When an O atom (bonded to 1 In, 1 Ga and 1 Zn; 2.95 Å from the defect) at interstitial H (charge -1; as H on metal; nearest metals Zn at 1.6 Å, Zn at 1.8 Å, Ga at 2.8 Å, Ga at 3.0 Å and In at 3.1 Å) in a-InGaZnO4 (cooling rate 3 K/ps) is calculated with DFT (r2SCAN) (remark: not checked against measurements; a learned potential made the glass; usually not the lowest form at this charge; without the cell's charged background, about 0.2 eV higher per unit of positive charge; with the core hole its sign may differ), the initial-state chemical shift of the O 1s binding energy from its mean in the defect-free film is -0.13 eV and the initial-state chemical shift of the O 1s XPS binding energy from the same atom's defect-free value is -0.17 eV.